Simulation summary

## Si-doped cubic BN (F-43m) with 6.25% of the B sites substituted (5.3×10²¹ cm⁻³), periodically doped with neutral impurities, r2SCAN cell parameters from before doping, excluding SOC
r²SCAN results
remark: not checked against measurements
doped-to-undoped band velocity ratio at the Fermi surface, corrected for supercell band folding: 1.03
unfolded spectral weight at the Fermi level: 95 %
Si character of the band at the Fermi surface: 13 %
projection of the pristine host band onto the atom the dopant replaces, at the Fermi surface: 4.1 %

## monoclinic HfO2, (Y_{Hf}–Si_{Hf}) defect complex, charge 0, spin 1/2, about C1 symmetry, nucleus: Hf with 7 O at 2.05 to 2.23 Å, 2.16 Å from the atom with the most spin
DD-PBE0 on HSE06 geometries results
remark: a lower, rearranged state exists
spin-up minus spin-down electron count in the atom's Voronoi cell: -0.004 electrons

## gaseous SiCl2(thf), name: dichloro(tetrahydrofuran)silicon
G0W0@ωB97X-D3(BJ)//ωB97X-D3(BJ) results
binding energy of the occupied level numbered 7 from the HOMO, degenerate sets counted once: 12.9 eV
binding energy of the occupied level numbered 8 from the HOMO, degenerate sets counted once: 13.2 eV
binding energy of the occupied level numbered 9 from the HOMO, degenerate sets counted once: 13.4 eV
binding energy of the occupied level numbered 10 from the HOMO, degenerate sets counted once: 13.8 eV
binding energy of the occupied level numbered 11 from the HOMO, degenerate sets counted once: 14.1 eV
binding energy of the occupied level numbered 12 from the HOMO, degenerate sets counted once: 15.2 eV

## bare monoclinic ZrO2(001), etch step Br2(g) → Br (on 1 O) + Br (on 2 Zr), with the surface's O-Zr and Zr-O formed, and O-Zr and Zr-O parted (Br2 breaking its Br-Br bond), 1.07 nm² cell
rev-vdW-DF2//r²SCAN+rVV10 results
remark: not checked against measurements; a higher saddle may lie on the way; the saddle covers only a later part of the step; the saddle covers only part of the step; the saddle may be that of another motion; the surface is metastable, as it has a lower form
reverse activation barrier, Ea,rev: 0.23 eV

## beta-N4Si3 [P63/m], (Si_{N}–Si_{N}) defect complex, charge -2, on the N site with 3 Si at 1.73 to 1.74 Å, atom: N with 3 Si at 1.71 to 1.77 Å, 2.9 Å from the defect
r²SCAN results
ground-state Bader charge of N: -2.33 e
Δq_Bader(N) relative to the pristine bulk: -0.02 e

## bare Ni(111), ordered monolayer of the phosphonic acid C11H26NO3P (R-PO(OH)2 → RPO3H* + ½ H2, R = 11-aminoundecyl), 3.21 molecules per nm², 1 per cell
optB88-vdW on rev-vdW-DF2 geometries results
remark: not checked against measurements; noisy by about 0.05 eV
work function of the bare surface: 5.39 eV

## cobalt interstitial in amorphous Na2Si2O5, in the +3 charge state, mean over the most stable site of each cell
r²SCAN results
remark: this method missed its lab check; a learned potential made the glass
nearest-neighbor distance of Co: 1.81 Å

## a-In–Ga–Zn–O with cation ratio In:Ga:Zn = 2:1:3, Zn atom (bonded to 4 O; 3.88 Å from the defect) at interstitial H (charge -1; as a hydroxyl; nearest metals Zn at 2.4 Å, Zn at 2.5 Å, Ga at 2.5 Å, In at 2.8 Å and Ga at 3.0 Å)
HSE06 on r²SCAN geometries results
remark: such values missed their lab check; a learned potential made the glass; metals trap two of the electrons, and in HSE06 such forms are almost never as stable as charge +1; includes a lasting rearrangement of the glass
⁶⁷Zn quadrupolar coupling constant C_Q: 12.5 MHz